DFT results

Formula, System, Method, Integrated spin density summed over all In sites [electrons], Integrated spin density summed over all N sites [electrons], Integrated spin density summed over all O sites [electrons], Integrated spin density summed over all Sn sites [electrons]
bixbyite diindium trioxide, "N–Sn complex (N_O–Sn_In), defect charge +1, S = 1/2, In position (6 × O, d_avg = 2.18 Å), ~C1 point symmetry", PBEsol on HSE06 geometries, 0.01, 0.71, 0.29, -0.01